DFT results

HCOOH* on PhEt-covered Mo(321) (1.2 PhEt nm⁻²), 1.67 nm² cell, PhEt: ethylbenzene by r2SCAN+rVV10//rev-vdW-DF2 (remark: the same calculation in rev-vdW-DF2 missed its lab check on clean surfaces; the clean surface's cell may differ in width) => adsorption energy relative to that on the clean surface (positive = destabilized) -0.08 eV